First-principles data

Crystal, Case, Functional, Remark, Mixing enthalpy ΔH_mix with respect to YCl and YF in the same 2D structure [meV per atom]
Y2ClF, atomically thin sheet, SevenNet-0 (machine-learned potential), doubtful: the cell and its end members may not have kept one structure, -9.587